Calculated properties

coherent rutile TiO2/SnO2 multilayer with periodic (101) stacking, period of 1 + 3 cation planes, relaxed to zero stress by HSE06 on r2SCAN+rVV10 geometries (remark: not checked against measurements) => ΔE relative to 0.25 TiO2 (rutile) + 0.75 SnO2 (rutile) 63.8 meV per formula unit